Relaxed structures from a DFT study of interstitial O near the interface of SiO2 on Si0.75Ge0.25(001) strained to Si

They can include metastable forms and reference structures, such as a clean host or a free molecule. Learned potentials proposed many of the starting structures, and made any amorphous part.

A periodic cell (Ge20H6O70Si113), relaxed in r2SCAN:
209
Lattice="10.8886 0 0 0 10.8886 0 0.5327 0.1803 30.2467" pbc="T T T"
O 2.811 8.202 0.147
O 8.325 2.714 0.242
Si 4.394 4.119 0.632
Si 1.652 7.107 0.586
Si 3.935 9.323 0.621
Si 1.277 1.285 0.704
Si 9.138 9.107 0.738
Si 7.247 1.57 0.753
Si 9.439 3.785 0.829
Si 7.447 7.384 0.752
Si 2.805 5.421 1.841
Si 5.576 8.209 1.937
Si 2.825 0.047 1.96
Si 5.678 2.775 2.044
Si 8.316 5.531 1.959
Si 0.091 8.209 1.958
Si 8.287 10.855 2.086
Si 0.044 2.616 2.172
Si 4.211 1.411 3.317
Si 1.494 4.079 3.315
Si 4.199 6.782 3.253
Si 1.466 9.561 3.333
Si 6.994 4.157 3.389
Si 9.694 6.814 3.367
Si 6.847 9.559 3.401
Si 9.609 1.284 3.511
Si 2.865 8.181 4.645
Si 2.871 2.768 4.704
Ge 5.529 5.454 4.737
Si 8.292 8.195 4.703
Ge 5.503 0.031 4.782
Si 8.306 2.763 4.771
Ge 0.131 5.421 4.754
Ge 0.121 10.828 4.833
Ge 1.514 1.403 6.144
Ge 1.53 6.844 6.121
Ge 6.938 6.849 6.138
Si 4.147 9.51 6.133
Ge 6.924 1.42 6.168
Si 4.185 4.087 6.151
Si 9.652 4.07 6.172
Si 9.605 9.486 6.184
Si 11.01 2.74 7.546
Si 5.54 2.766 7.545
Si 8.29 5.436 7.519
Si 2.862 5.458 7.533
Si 5.537 8.204 7.52
Si 10.998 8.161 7.524
Si 2.839 10.883 7.529
Si 8.287 10.898 7.537
Si 4.18 1.391 8.871
Si 9.629 1.391 8.903
Si 1.51 4.079 8.887
Si 6.93 4.095 8.904
Si 4.196 6.843 8.904
Si 9.647 6.795 8.873
Si 1.469 9.522 8.883
Si 6.909 9.546 8.886
Si 8.288 8.167 10.204
Si 2.877 2.754 10.27
Si 8.289 2.759 10.289
Ge 5.546 5.449 10.298
Ge 10.998 5.408 10.267
Si 2.844 8.209 10.274
Ge 5.521 10.92 10.269
Ge 10.988 10.883 10.275
Si 9.584 9.498 11.611
Ge 1.525 1.385 11.67
Ge 6.883 1.43 11.705
Si 4.191 4.084 11.72
Si 9.648 4.074 11.704
Ge 1.508 6.795 11.672
Ge 6.967 6.841 11.685
Si 4.158 9.58 11.683
Si 11.015 2.707 13.045
Si 10.938 8.15 12.962
Si 5.548 8.239 12.991
Si 8.212 10.821 12.975
Si 2.866 5.435 13.116
Si 8.329 5.45 13.09
Si 2.855 10.931 13.131
Si 5.537 2.803 13.17
Si 9.608 1.258 14.245
Si 1.424 9.444 14.3
Si 4.276 6.891 14.381
Si 9.623 6.884 14.44
Si 6.858 9.541 14.426
Si 1.492 4.023 14.458
Si 6.993 4.146 14.512
Si 4.175 1.448 14.568
Si 10.912 10.744 15.597
Si 8.359 2.598 15.667
Ge 11.151 5.615 15.75
Si 2.857 8.23 15.688
Si 8.263 8.259 15.805
Ge 5.785 5.747 15.853
Ge 5.56 10.93 15.902
Si 3.013 2.991 15.976
O 1.121 0.862 16.291
Si 7.263 1.163 17.127
Si 4.2 4.64 17.095
O 10.148 4.919 17.094
Si 1.868 6.691 17.108
Si 3.973 9.652 17.117
Si 9.414 9.783 17.117
Si 9.883 3.327 17.287
Si 0.854 1.921 17.494
O 2.328 2.614 17.474
Ge 6.96 7.191 17.503
O 3.032 5.667 17.643
O 8.365 10.943 17.653
H 3.038 10.562 17.833
O 6.755 2.05 18.403
O 4.993 4.033 18.381
O 1.094 7.273 18.413
O 9.965 8.994 18.447
H 9.327 3.084 18.635
Si 5.351 8.567 18.612
O 0.462 1.041 18.804
Si 6.315 3.445 19.096
O 7.548 4.511 19.115
Si 10.644 7.716 19.197
O 9.604 6.476 19.302
Si 8.03 6.054 19.391
O 5.964 9.854 19.451
O 4.752 7.547 19.763
Si 10.989 1.207 20.372
O 5.878 3.136 20.607
O 9.39 1.145 20.704
O 11.115 8.195 20.67
O 0.701 2.626 20.828
Si 5.673 10.417 20.948
O 4.693 0.807 20.998
O 7.71 6.33 20.974
O 0.772 10.812 21.108
O 3.284 2.981 21.219
Si 4.561 7.69 21.372
Si 4.744 2.361 21.454
O 1.617 4.984 21.594
O 7.083 10.88 21.559
Si 1.801 3.364 21.749
O 3.036 7.297 21.737
Si 10.988 9.452 21.679
Si 8.636 0.251 21.841
O 4.95 9.217 21.775
O 9.401 9.715 21.915
O 5.502 6.683 22.206
Si 6.997 6.12 22.415
Si 2.342 6.077 22.543
O 6.987 4.563 22.879
O 5.223 2.533 22.993
O 0.82 9.137 23.08
O 1.511 2.837 23.247
O 8.749 1.002 23.261
O 3.487 5.245 23.332
O 7.675 6.98 23.611
O 1.343 6.652 23.67
Si 6.208 3.506 23.839
H 1.956 3.24 24.001
Si 0.663 8.008 24.219
O 10.009 7.694 24.476
Si 8.1 1.216 24.717
O 7.211 2.569 24.689
O 5.336 4.362 24.903
Si 3.919 5.125 24.875
Si 8.564 7.21 24.942
O 7.201 10.801 25.123
O 2.74 4.217 25.531
O 4.042 6.582 25.551
O 1.325 8.519 25.585
O 9.327 1.433 25.747
O 8.682 5.804 25.755
O 7.97 8.375 25.909
O 5.449 8.832 25.928
H 2.774 10.556 26.018
Si 6.891 9.565 26.136
O 0.754 2.702 26.376
Si 4.554 7.669 26.64
Si 2.131 9.409 26.668
Si 2.029 3.581 26.834
Si 10.157 2.238 26.867
O 9.351 3.608 27.217
Si 8.958 5.185 27.226
O 3.272 8.416 27.293
O 3.11 2.631 27.565
O 6.921 10.203 27.633
O 5.282 4.166 27.652
O 5.419 6.844 27.745
O 1.625 4.797 27.808
O 1.107 9.963 27.796
O 10.176 6.036 27.909
O 5.361 1.46 27.967
O 10.36 1.196 28.099
O 7.604 5.351 28.087
Si 4.559 2.834 28.247
Si 6.018 5.455 28.332
Si 6.151 0.247 28.709
Si 0.574 5.548 28.775
Si 11.023 10.774 28.801
O 9.908 9.756 29.404
O 1.372 6.755 29.497
O 5.105 10.205 29.528
H 7.693 7.335 29.564
O 7.22 0.95 29.69
O 4.405 3.13 29.835
O 10.911 4.476 29.843
O 5.743 5.385 29.935
H 2.326 2.408 29.955
O 0.947 0.347 30.117

A periodic cell (Ge20H6O70Si113), relaxed in r2SCAN:
209
Lattice="10.8886 0 0 0 10.8886 0 0.5327 0.1803 30.2467" pbc="T T T"
O 2.83 8.202 0.132
O 8.343 2.717 0.238
Si 4.417 4.124 0.641
Si 1.671 7.111 0.581
Si 3.949 9.325 0.612
Si 1.292 1.282 0.696
Si 7.472 7.379 0.747
Si 9.16 9.103 0.74
Si 7.265 1.574 0.752
Si 9.457 3.782 0.837
Si 2.827 5.426 1.835
Si 5.599 8.211 1.92
Si 2.845 0.048 1.952
Si 5.706 2.779 2.046
Si 8.342 5.531 1.959
Si 0.119 8.212 1.956
Si 8.313 10.858 2.077
Si 0.068 2.612 2.169
Si 4.227 6.786 3.241
Si 4.238 1.41 3.306
Si 1.523 4.078 3.303
Si 1.496 9.563 3.329
Si 7.025 4.158 3.388
Si 9.727 6.812 3.359
Si 6.874 9.558 3.385
Si 9.636 1.282 3.506
Si 2.9 8.184 4.636
Si 2.905 2.771 4.689
Ge 0.169 5.421 4.742
Ge 5.561 5.46 4.725
Si 8.326 8.198 4.683
Ge 5.537 0.032 4.767
Si 8.341 2.766 4.765
Ge 0.154 10.832 4.825
Ge 1.553 1.408 6.129
Si 4.223 4.088 6.133
Ge 1.569 6.843 6.108
Ge 6.98 6.853 6.119
Si 4.188 9.512 6.119
Ge 6.961 1.417 6.154
Si 9.697 4.071 6.16
Si 9.64 9.484 6.165
Si 0.167 2.743 7.535
Si 5.583 2.769 7.525
Si 8.341 5.447 7.495
Si 2.907 5.458 7.516
Si 0.149 8.165 7.504
Si 5.585 8.208 7.5
Si 2.883 10.889 7.507
Si 8.33 10.895 7.519
Si 4.223 1.397 8.85
Si 9.68 1.379 8.882
Si 1.556 4.083 8.875
Si 6.99 4.098 8.866
Si 4.252 6.84 8.875
Si 9.691 6.805 8.858
Si 1.517 9.526 8.853
Si 6.956 9.548 8.87
Si 8.345 2.761 10.248
Ge 11.051 5.426 10.248
Si 2.901 8.216 10.229
Si 8.336 8.178 10.196
Ge 5.569 10.928 10.243
Si 2.926 2.756 10.255
Ge 5.616 5.448 10.26
Ge 11.046 10.879 10.26
Ge 1.583 6.813 11.635
Si 9.648 9.498 11.605
Si 4.207 9.578 11.644
Ge 1.583 1.378 11.66
Ge 6.936 1.447 11.663
Si 4.268 4.086 11.678
Si 9.707 4.066 11.66
Ge 7.017 6.838 11.667
Si 11.018 8.143 12.949
Si 8.278 10.863 12.932
Si 11.092 2.736 13.02
Si 8.388 5.43 13.044
Si 5.588 8.244 12.957
Si 5.585 2.797 13.147
Si 2.966 5.453 13.053
Si 2.921 10.915 13.113
Si 9.655 1.314 14.221
Si 1.475 9.461 14.305
Si 6.932 9.551 14.338
Si 1.627 4.054 14.387
Si 9.741 6.798 14.384
Si 4.305 6.919 14.367
Si 7.043 4.145 14.477
Si 4.246 1.421 14.558
Si 8.514 8.382 15.599
Si 11.021 10.865 15.566
Si 8.431 2.668 15.69
Si 2.833 8.177 15.709
Ge 11.153 5.426 15.759
Ge 5.829 5.756 15.797
Ge 5.663 10.905 15.875
Si 3.076 2.965 15.958
O 1.17 1.071 16.215
Si 10.114 3.677 16.964
Si 9.591 9.862 17.04
Si 7.368 1.157 17.133
Si 4.282 4.599 17.058
Si 1.854 6.558 17.117
O 8.016 7.882 17.077
Si 3.982 9.674 17.059
Si 0.859 2.084 17.455
O 2.369 2.704 17.49
O 3.104 5.616 17.618
O 8.456 10.914 17.623
H 3.058 10.662 17.681
Ge 6.67 6.975 17.803
O 5.144 4.041 18.335
H 9.648 4.101 18.294
O 10.165 9.007 18.316
O 6.833 1.978 18.44
O 1.086 7.091 18.449
O 0.359 1.221 18.739
Si 5.16 8.576 18.702
Si 6.361 3.353 19.148
Si 10.623 7.671 19.12
O 9.499 6.484 19.177
O 7.632 4.357 19.345
Si 7.995 5.944 19.541
O 5.876 9.808 19.536
O 4.426 7.638 19.83
Si 10.919 1.229 20.327
O 5.791 3.009 20.603
O 11.022 8.138 20.619
O 9.324 1.165 20.68
O 0.639 2.607 20.887
Si 5.618 10.376 21.037
O 0.691 10.77 20.962
O 4.579 0.721 21.1
O 7.845 6.273 21.131
O 3.217 2.943 21.251
Si 4.66 2.291 21.493
Si 4.471 7.675 21.451
O 1.572 4.967 21.646
Si 10.917 9.423 21.59
O 7.025 10.919 21.586
Si 8.591 0.26 21.825
Si 1.745 3.343 21.798
O 9.337 9.712 21.843
O 2.969 7.318 21.913
O 4.979 9.154 21.904
O 5.472 6.581 22.085
Si 6.954 6.067 22.469
Si 2.266 6.052 22.628
O 6.936 4.503 22.9
O 5.154 2.494 23.024
O 0.756 9.109 22.993
O 8.754 0.977 23.26
O 1.467 2.82 23.299
O 3.432 5.219 23.381
O 1.232 6.619 23.727
O 7.509 6.944 23.713
Si 6.16 3.45 23.861
H 1.925 3.217 24.048
Si 0.565 8.024 24.175
O 9.892 7.753 24.387
Si 8.096 1.181 24.717
O 7.172 2.509 24.692
O 5.309 4.319 24.929
Si 3.9 5.094 24.912
Si 8.507 7.202 24.961
O 7.218 10.75 25.115
O 1.214 8.569 25.536
O 2.724 4.189 25.565
O 4.046 6.561 25.56
O 8.736 5.797 25.747
O 9.314 1.431 25.75
O 7.935 8.333 25.978
O 5.421 8.839 25.953
H 2.741 10.546 25.953
Si 6.875 9.549 26.158
O 0.736 2.689 26.412
Si 4.517 7.672 26.644
Si 2.074 9.419 26.613
Si 10.13 2.234 26.883
Si 2.011 3.565 26.87
O 9.327 3.605 27.231
Si 8.953 5.187 27.231
O 3.198 8.404 27.236
O 3.094 2.621 27.605
O 6.921 10.219 27.637
O 5.244 4.189 27.66
O 1.617 4.803 27.817
O 5.367 6.865 27.776
O 1.084 9.994 27.757
O 10.16 6.031 27.94
O 5.371 1.482 27.964
O 7.573 5.38 28.042
O 10.317 1.196 28.118
Si 4.553 2.842 28.261
Si 5.995 5.474 28.332
Si 6.153 0.265 28.71
Si 0.573 5.552 28.789
Si 11.016 10.78 28.795
O 9.923 9.743 29.404
O 1.375 6.763 29.499
O 5.102 10.221 29.518
H 7.731 7.325 29.557
O 7.224 0.959 29.692
O 4.426 3.129 29.852
O 10.935 4.471 29.858
O 5.764 5.388 29.94
H 2.343 2.411 29.956
O 0.962 0.351 30.097

A periodic cell (Ge20H6O70Si113), relaxed in r2SCAN:
209
Lattice="10.8886 0 0 0 10.8886 0 0.5327 0.1803 30.2467" pbc="T T T"
O 2.832 8.19 0.138
O 8.348 2.704 0.238
Si 4.423 4.116 0.643
Si 1.672 7.098 0.582
Si 3.949 9.315 0.618
Si 1.297 1.276 0.706
Si 7.473 7.371 0.743
Si 9.159 9.098 0.734
Si 7.268 1.565 0.756
Si 9.463 3.773 0.825
Si 2.83 5.415 1.837
Si 5.601 8.199 1.922
Si 2.844 0.034 1.959
Si 5.707 2.768 2.049
Si 8.344 5.519 1.951
Si 0.116 8.2 1.951
Si 8.312 10.845 2.081
Si 0.069 2.607 2.169
Si 4.229 6.772 3.242
Si 4.24 1.395 3.308
Si 1.527 4.065 3.306
Si 1.492 9.545 3.33
Si 7.029 4.146 3.386
Si 9.728 6.796 3.354
Si 6.875 9.542 3.389
Si 9.638 1.269 3.504
Si 2.897 8.166 4.636
Si 2.905 2.752 4.692
Ge 0.167 5.403 4.741
Ge 5.561 5.442 4.725
Si 8.325 8.176 4.683
Si 8.34 2.749 4.764
Ge 0.149 10.812 4.825
Ge 5.534 10.903 4.769
Ge 1.552 1.384 6.129
Si 4.223 4.067 6.134
Ge 1.567 6.822 6.107
Ge 6.981 6.83 6.121
Si 4.184 9.492 6.12
Ge 6.959 1.399 6.154
Si 9.697 4.048 6.159
Si 9.637 9.46 6.166
Si 0.162 2.712 7.533
Si 5.579 2.746 7.529
Si 2.904 5.435 7.514
Si 8.339 5.418 7.497
Si 0.145 8.138 7.505
Si 5.583 8.187 7.497
Si 2.876 10.863 7.512
Si 8.321 10.869 7.516
Si 9.676 1.341 8.879
Si 4.217 1.37 8.853
Si 1.552 4.056 8.866
Si 6.992 4.068 8.872
Si 4.253 6.816 8.87
Si 9.685 6.779 8.86
Si 1.51 9.494 8.858
Si 6.943 9.529 8.873
Si 8.337 2.707 10.249
Ge 11.043 5.387 10.242
Si 2.904 8.186 10.228
Si 8.326 8.157 10.191
Si 2.917 2.73 10.251
Ge 5.618 5.429 10.257
Ge 11.028 10.836 10.267
Ge 5.552 10.9 10.258
Ge 1.571 1.343 11.647
Si 9.703 4.01 11.647
Ge 1.589 6.767 11.617
Si 9.626 9.457 11.623
Ge 6.93 1.402 11.688
Si 4.274 4.057 11.661
Ge 7.013 6.828 11.667
Si 4.189 9.551 11.665
Si 11.019 8.086 12.928
Si 11.082 2.678 13.02
Si 2.972 5.413 13.037
Si 8.375 5.379 13.006
Si 5.576 8.219 12.978
Si 8.258 10.81 12.98
Si 2.886 10.895 13.13
Si 5.578 2.782 13.152
Si 9.625 1.288 14.246
Si 1.688 3.952 14.349
Si 9.877 6.589 14.322
Si 1.416 9.436 14.299
Si 4.285 6.887 14.366
Si 6.846 9.563 14.408
Si 7.013 4.163 14.479
Si 4.23 1.414 14.561
O 9.094 7.355 15.527
Si 10.872 10.734 15.596
Si 8.402 2.688 15.675
Ge 0.355 5.291 15.718
Si 2.816 8.182 15.674
Ge 5.792 5.752 15.84
Ge 5.612 10.939 15.933
Si 3.094 2.943 15.966
Si 8.007 8.45 16.072
O 1.055 0.866 16.311
Si 10.119 3.623 16.956
Si 4.215 4.637 17.095
Si 1.81 6.589 17.064
Si 3.92 9.668 17.081
Si 7.313 1.266 17.169
Si 9.354 9.898 17.208
O 2.337 2.597 17.436
Si 0.823 1.99 17.456
O 3.032 5.651 17.628
Ge 6.752 7.223 17.626
H 2.968 10.625 17.704
O 8.456 0.262 17.791
H 9.674 4.104 18.277
O 1.029 7.226 18.343
O 6.729 2.123 18.419
O 4.986 4.108 18.427
O 9.992 9.067 18.474
Si 5.161 8.588 18.688
O 0.362 1.206 18.795
Si 6.292 3.495 19.144
Si 10.613 7.723 19.148
O 7.54 4.54 19.188
O 9.532 6.504 19.179
Si 7.965 6.104 19.418
O 5.853 9.848 19.509
O 4.509 7.622 19.843
Si 10.943 1.239 20.379
O 5.844 3.143 20.64
O 11.089 8.146 20.638
O 9.351 1.173 20.731
O 0.67 2.621 20.918
O 7.733 6.397 21.012
Si 5.623 10.422 21.011
O 0.727 10.786 21.012
O 4.65 0.818 21.07
O 3.256 3.004 21.252
Si 4.712 2.379 21.495
Si 4.478 7.722 21.461
Si 10.959 9.429 21.618
O 7.053 10.887 21.573
O 1.579 4.989 21.667
Si 8.611 0.24 21.844
Si 1.78 3.368 21.814
O 2.973 7.338 21.895
O 4.927 9.23 21.875
O 9.373 9.699 21.858
O 5.47 6.677 22.185
Si 6.975 6.15 22.428
Si 2.288 6.076 22.634
O 6.984 4.586 22.871
O 5.199 2.567 23.029
O 0.796 9.123 23.02
O 8.753 0.948 23.284
O 1.529 2.83 23.314
O 3.457 5.243 23.384
O 7.623 7.007 23.641
Si 6.217 3.53 23.845
O 1.272 6.638 23.752
H 2.003 3.221 24.056
Si 0.624 8.047 24.211
O 9.96 7.784 24.467
Si 8.094 1.21 24.727
O 7.229 2.578 24.667
O 5.369 4.398 24.919
Si 3.93 5.12 24.914
Si 8.543 7.24 24.952
O 7.175 10.812 25.142
O 1.305 8.602 25.549
O 2.779 4.176 25.564
O 4.029 6.581 25.584
O 8.717 5.829 25.745
O 9.317 1.433 25.761
O 7.937 8.377 25.942
O 5.421 8.847 25.955
H 2.802 10.587 26.033
Si 6.867 9.574 26.156
O 0.754 2.692 26.393
Si 4.529 7.681 26.665
Si 2.123 9.447 26.657
Si 10.149 2.245 26.876
Si 2.029 3.566 26.857
O 9.351 3.623 27.209
Si 8.959 5.2 27.219
O 3.233 8.424 27.291
O 3.095 2.62 27.615
O 6.921 10.21 27.649
O 5.251 4.182 27.661
O 1.619 4.809 27.792
O 5.392 6.862 27.777
O 1.097 10.002 27.779
O 10.166 6.042 27.931
O 5.372 1.475 27.967
O 7.585 5.365 28.047
O 10.339 1.214 28.12
Si 4.557 2.837 28.264
Si 6.007 5.466 28.333
Si 6.151 0.259 28.717
Si 0.576 5.548 28.776
Si 11.018 10.79 28.804
O 9.918 9.754 29.401
O 1.382 6.75 29.497
O 5.099 10.218 29.527
H 7.73 7.316 29.554
O 7.224 0.953 29.698
O 10.934 4.46 29.837
O 4.431 3.122 29.854
O 5.771 5.378 29.941
H 2.354 2.396 29.961
O 0.951 0.351 30.118

A periodic cell (Ge20H6O70Si113), relaxed in r2SCAN:
209
Lattice="10.8886 0 0 0 10.8886 0 0.5327 0.1803 30.2467" pbc="T T T"
O 2.811 8.213 0.139
O 8.326 2.725 0.236
Si 4.4 4.12 0.633
Si 1.657 7.116 0.585
Si 3.935 9.332 0.616
Si 1.28 1.289 0.703
Si 9.143 9.11 0.74
Si 7.252 1.579 0.751
Si 9.441 3.792 0.831
Si 7.45 7.389 0.75
Si 2.81 5.428 1.833
Si 5.576 8.218 1.927
Si 2.829 0.054 1.959
Si 5.684 2.78 2.046
Si 8.319 5.537 1.958
Si 0.096 8.214 1.959
Si 8.293 10.864 2.08
Si 0.046 2.62 2.168
Si 4.2 6.793 3.245
Si 4.213 1.419 3.315
Si 1.497 4.088 3.303
Si 1.468 9.57 3.332
Si 6.997 4.167 3.388
Si 9.697 6.82 3.366
Si 6.843 9.572 3.386
Si 9.61 1.292 3.508
Si 2.868 8.189 4.641
Si 2.873 2.78 4.693
Ge 0.139 5.425 4.748
Ge 5.53 5.468 4.729
Si 8.286 8.209 4.684
Ge 5.506 0.04 4.777
Si 8.31 2.773 4.769
Ge 0.121 10.837 4.829
Ge 1.514 1.419 6.133
Si 4.184 4.101 6.137
Ge 1.531 6.852 6.117
Ge 6.94 6.867 6.125
Si 4.15 9.52 6.126
Ge 6.925 1.431 6.163
Si 9.662 4.077 6.169
Si 9.59 9.498 6.165
Si 11.015 2.743 7.55
Si 5.543 2.787 7.529
Si 2.866 5.465 7.528
Si 8.303 5.461 7.497
Si 5.54 8.217 7.515
Si 10.976 8.169 7.497
Si 2.837 10.896 7.511
Si 8.286 10.908 7.534
Si 4.178 1.411 8.846
Si 1.438 9.537 8.836
Si 9.633 1.388 8.908
Si 1.512 4.09 8.888
Si 6.948 4.124 8.868
Si 9.646 6.811 8.874
Si 4.203 6.851 8.895
Si 6.912 9.556 8.886
Si 2.79 8.214 10.206
Si 8.292 8.184 10.216
Ge 5.514 10.943 10.243
Si 2.884 2.762 10.264
Si 8.301 2.798 10.256
Ge 11 5.423 10.268
Ge 5.589 5.472 10.283
Ge 10.987 10.868 10.287
Ge 6.88 1.487 11.647
Si 4.062 9.614 11.576
Ge 1.519 1.393 11.664
Si 4.231 4.1 11.677
Si 9.648 4.093 11.708
Ge 1.509 6.815 11.67
Ge 6.973 6.875 11.712
Si 9.591 9.484 11.654
Si 5.424 8.291 12.861
Si 8.223 10.916 12.916
Si 11.042 2.735 13.048
Si 10.94 8.111 13.034
Si 2.936 5.462 13.058
Si 8.348 5.463 13.126
Si 2.841 10.928 13.122
Si 5.543 2.818 13.154
Si 6.686 9.7 14.193
Si 9.616 1.298 14.257
Si 1.436 9.436 14.328
Si 1.64 4.019 14.388
Si 4.287 6.926 14.363
Si 4.187 1.446 14.544
Si 6.996 4.145 14.515
Si 9.797 6.688 14.551
O 7.489 8.482 14.915
Si 10.911 10.753 15.595
Si 8.402 2.66 15.722
Si 2.824 8.162 15.721
Ge 0.343 5.328 15.834
Ge 5.806 5.78 15.83
Ge 5.586 10.962 15.881
Si 3.078 2.977 15.963
Si 8.529 7.955 16.051
O 1.099 0.892 16.291
Si 10.125 3.599 16.999
Si 4.283 4.611 17.093
Si 4.03 9.599 17.085
Si 7.336 1.139 17.151
Si 1.882 6.554 17.164
Si 9.501 9.726 17.17
Si 0.851 1.985 17.462
O 2.355 2.616 17.452
Ge 7.015 7.063 17.627
O 8.378 10.846 17.632
O 3.11 5.606 17.698
H 3.117 10.492 17.856
O 5.145 3.992 18.331
H 9.711 4.017 18.349
O 6.853 1.961 18.479
O 1.143 7.179 18.474
O 10.108 9.008 18.523
Si 5.41 8.543 18.615
O 0.376 1.164 18.778
Si 6.389 3.364 19.143
Si 10.696 7.663 19.239
O 7.655 4.382 19.273
O 9.632 6.426 19.251
Si 8.072 5.953 19.478
O 5.981 9.838 19.471
O 4.741 7.543 19.744
Si 10.956 1.211 20.363
O 5.846 3.071 20.619
O 9.362 1.145 20.708
O 11.115 8.11 20.736
O 0.68 2.598 20.891
O 4.662 0.753 21.035
Si 5.672 10.384 20.971
O 0.741 10.768 21.015
O 7.83 6.287 21.058
O 3.263 2.939 21.249
Si 4.575 7.65 21.356
Si 4.719 2.31 21.48
O 1.611 4.96 21.619
O 7.067 10.881 21.591
O 3.05 7.267 21.728
Si 10.975 9.431 21.664
Si 8.625 0.24 21.848
Si 1.79 3.34 21.792
O 4.98 9.163 21.793
O 9.388 9.7 21.888
O 5.525 6.614 22.143
Si 7.014 6.078 22.445
Si 2.341 6.067 22.548
O 6.991 4.519 22.898
O 5.209 2.497 23.015
O 0.805 9.17 23.08
O 8.768 0.977 23.273
O 1.514 2.829 23.297
O 3.486 5.24 23.344
O 1.345 6.674 23.659
O 7.622 6.957 23.662
Si 6.2 3.469 23.854
H 1.959 3.244 24.044
Si 0.646 8.022 24.206
O 9.988 7.694 24.433
Si 8.113 1.194 24.727
O 7.206 2.534 24.701
O 5.33 4.334 24.912
Si 3.924 5.115 24.884
Si 8.563 7.199 24.955
O 7.225 10.773 25.13
O 2.736 4.222 25.542
O 4.063 6.574 25.551
O 1.29 8.521 25.585
O 9.338 1.428 25.756
O 8.714 5.792 25.756
O 7.985 8.356 25.942
O 5.461 8.826 25.939
H 2.762 10.546 25.992
Si 6.905 9.55 26.153
O 0.756 2.705 26.392
Si 4.557 7.667 26.643
Si 2.12 9.406 26.655
Si 2.033 3.581 26.848
Si 10.16 2.236 26.88
O 9.35 3.602 27.233
Si 8.967 5.181 27.234
O 3.263 8.411 27.274
O 3.118 2.63 27.568
O 6.931 10.201 27.643
O 5.286 4.172 27.655
O 1.637 4.798 27.824
O 5.413 6.849 27.759
O 1.113 9.969 27.793
O 10.183 6.034 27.915
O 5.375 1.467 27.96
O 10.362 1.196 28.111
O 7.606 5.362 28.079
Si 4.568 2.836 28.247
Si 6.022 5.46 28.336
Si 6.156 0.253 28.709
Si 0.581 5.553 28.782
Si 11.03 10.772 28.805
O 9.916 9.751 29.404
O 1.374 6.767 29.496
O 5.101 10.217 29.522
H 7.702 7.34 29.56
O 7.222 0.957 29.691
O 4.415 3.13 29.836
H 2.326 2.409 29.949
O 10.92 4.483 29.852
O 5.756 5.384 29.939
O 0.955 0.342 30.12
